{"formula": "Y₃Ni₄Ge₄", "sg": "Immm", "xc": "MACE-MPA-0 (machine-learned potential)", "K0 [GPa]": 112}
{"formula": "Mg₂Sb₂O₇", "sg": "C2/m", "xc": "SevenNet-0 (machine-learned potential)", "K0 [GPa]": 83}
{"formula": "TaCu₅", "sg": "P-62m", "xc": "EAM (force field)", "K0 [GPa]": 134}
{"formula": "La2FeSn", "sg": "Pnma", "xc": "MACE-MPA-0 (machine-learned potential)", "remark": "doubtful: it relaxed to a cell whose proportions differ from the given one's by over 8%", "K0 [GPa]": 41}
{"formula": "TaCo5Zn4", "sg": "P4/mmm", "case": "on the lattice of TaPd5Zn4", "xc": "GGA-PBEsol", "K0 [GPa]": 53}
{"formula": "HfMnIr₂", "sg": "Fm-3m", "xc": "GGA-PBEsol", "K0 [GPa]": 225}
{"formula": "Hf2V", "sg": "C2/m", "xc": "PET-OMat-S (machine-learned potential)", "remark": "doubtful: the cell is unstable against strain in DFT", "K0 [GPa]": 104}
{"formula": "Ag₂AuAl", "sg": "P4/mmm", "xc": "GGA-PBEsol", "K0 [GPa]": 128}
{"formula": "MgYAu2", "sg": "Amm2", "xc": "GGA-PBEsol", "K0 [GPa]": 82}
{"formula": "Nb₇Sn", "sg": "I4/mmm", "xc": "MACE-MPA-0 (machine-learned potential)", "K0 [GPa]": 178}
{"formula": "SrNiSeO₆", "sg": "P312", "case": "on the lattice of SrNiTeO6", "xc": "MACE-MPA-0+D3(BJ) (machine-learned potential)", "K0 [GPa]": 11}
{"formula": "B3P2As", "sg": "Pmm2", "xc": "PET-OMat-S (machine-learned potential)", "K0 [GPa]": 141}